DFT results

When neutral hydrogen in an interstitial position in monoclinic HfCdO<sub>3</sub> in Cm (relative to the pure elements, supercell of 30 atoms) is calculated with MACE-MPA-0 (machine-learned potential), the ΔE<sub>f</sub> is 0.35 eV.

When a neutral sulfur vacancy defect (next to 2 Ge and 1 Sn) in monoclinic SnGeSSe in Pm (relative to the pure elements, supercell of 32 atoms) is calculated with DFT (r2SCAN) (remark: doubtful: it includes the strain energy of another functional's geometry), the ΔE<sub>f</sub> is 2.30 eV.

We ran DFT (r2SCAN) on a neutral Ru vacancy (next to 1 Nb, 8 Ru and 3 Ta) in TaNbRu6 in C2/m (32-atom cell, from the pure elements) and found that its ΔE<sub>f</sub> is 2.35 eV.

When a neutral cadmium-on-zinc antisite defect in rhombohedral ZnCdSeTe in R3m (relative to the pure elements, supercell of 28 atoms) is calculated with DFT (PBE) (remark: doubtful: it includes the strain energy of another functional's geometry), the ΔE<sub>f</sub> is 0.33 eV.

When a neutral oxygen vacancy defect (4-fold site) in monoclinic TaScO<sub>4</sub> in C2/c (relative to the pure elements, supercell of 24 atoms) is calculated with r²SCAN+rVV10 (remark: doubtful: it includes the strain energy of another functional's geometry), the ΔE<sub>f</sub> is 6.29 eV.

We ran MACE-MPA-0 (machine-learned potential) on a neutral oxygen vacancy defect (site 3 of 3) in orthorhombic ordered Ge<sub>0.25</sub>Si<sub>0.75</sub>O<sub>2</sub> in Cmmm (relative to the pure elements, supercell of 24 atoms) and found that its ΔE<sub>f</sub> is 5.15 eV.

When a neutral antimony-on-selenium antisite defect (next to 3 Bi and 3 Sb) in monoclinic BiSb<sub>3</sub>Se<sub>3</sub>Te<sub>3</sub> in Cm (relative to the pure elements, supercell of 30 atoms) is calculated with PET-OMat-S+D3(BJ) (machine-learned potential), the ΔE<sub>f</sub> is 1.22 eV.

We ran DFT (r2SCAN) on a neutral silicon vacancy defect in tetragonal ordered Sn<sub>0.25</sub>Si<sub>0.25</sub>Ge<sub>0.5</sub> in P-4m2 (relative to the pure elements, supercell of 32 atoms) (remark: doubtful) and found that its ΔE<sub>f</sub> is 2.70 eV.